First-principles data

GaSe2S4Cl3 (P-1) by r2SCAN+D4 => heat of formation -0.51 eV per atom
Ba₃MgO₄ (P2₁/m, no. 11) by r2SCAN => heat of formation -2.74 eV per atom
Na₂NbO₆Sb (R3, no. 146) by r2SCAN => heat of formation -2.22 eV per atom
B₆Cr₄O₁₅ (R3, no. 146) by r2SCAN+U => heat of formation -2.52 eV per atom
Li2Ni3Te2O12 (R-3) by r2SCAN => heat of formation -1.28 eV per atom
PaPt₂ (I4/mmm, no. 139) by r2SCAN => heat of formation -1.03 eV per atom
CsF₃MoO₂ (Imma, no. 74) by r2SCAN => heat of formation -2.71 eV per atom
O₂RbTm (R-3m, no. 166) by PBE => heat of formation -2.73 eV per atom